Calculated properties

Crystal; Method; Remark; Defect formation energy (DFE) [eV]
threefold vacancy beside Ta and La in HfO2 at Δμ(O) = −3 eV; VASP (PBEsol, Makov-Payne); Fermi level 2 eV below the conduction edge; 1.98